Calculated properties

With RPBE-D3//r2SCAN+rVV10, we obtain for Cl2 on clean α-Al2O3(0001) (coverage 0.73 per nm², intact) (remark: not checked against measurements; at best metastable, as a reacted form is lower in r2SCAN+rVV10) an adsorption energy (negative if bound) of -0.59 eV.
With RPBE//rev-vdW-DF2, we obtain for N2H4 adsorbed on Mo(110) (remark: the same calculation in rev-vdW-DF2 missed its lab check) an adsorption energy (negative if bound) of -0.91 eV and a formation energy (against NH3(g) and H2(g)) of 1.10 eV.
Calculations on CH3F adsorbed on the Al/Ni-terminated NiAl(110) surface with optB88-vdW//rev-vdW-DF2 (remark: the same calculation in rev-vdW-DF2 missed its lab check) yield an adsorption energy (negative if bound) of -0.30 eV and a formation energy (against CH4(g), HF(g) and H2(g)) of 0.78 eV.
Calculations on MeSO3H adsorbed on bare W(110) (coverage 0.88 per nm², intact) with vdW-DF2 (remark: the same calculation in r2SCAN+rVV10 missed its lab check; at best metastable, as a reacted form is lower in r2SCAN+rVV10) yield an adsorption energy (negative if bound) of -0.70 eV.
With RPBE-D3//r2SCAN+rVV10, we obtain for H2S adsorbed on amorphous InGaZnO4 with 6.9 OH per nm² (coverage 0.86 per nm², intact) (remark: not checked against measurements; one small patch, and a learned potential made the glass; the surface is metastable, as it has a lower form; at best metastable, as a reacted form is lower in r2SCAN+rVV10) an adsorption energy (negative if bound) of -0.48 eV.
With vdW-DF2, we obtain for hexafluorobutadiene adsorbed on bare CoSi2(111), ending in a Si-Co-Si trilayer (coverage 0.91 per nm², intact) (remark: not checked against measurements; at best metastable, as a reacted form is lower in r2SCAN+rVV10) an adsorption energy (negative if bound) of -1.14 eV.
Calculations on butanal adsorbed on amorphous Si2N2O with 1.7 NH2, 3.4 OH and 3.4 NH per nm² (coverage 0.85 per nm², intact) with r2SCAN+rVV10 (remark: not checked against measurements; one small patch, and a learned potential made the glass; the surface is metastable, as it has a lower form) yield an adsorption energy (negative if bound) of -1.34 eV.
Calculations on EtCOOH adsorbed on Si(100)-(2×1), with one OH and one H on each dimer, and every OH on the same side of the row (coverage 0.85 per nm², intact) with r2SCAN+rVV10 (remark: not checked against measurements; at best metastable, as a reacted form is lower in r2SCAN+rVV10) yield an adsorption energy (negative if bound) of -0.79 eV.